Calculated properties

At the PBE0 level, ordered SnSe0.5S1.5 (space group P1) (remark: doubtful: it includes the strain energy of another functional's geometry) shows an enthalpy of mixing ΔH_mix from the I-42d end members SnS2 and SnSe2 of 0.719 meV atom⁻¹.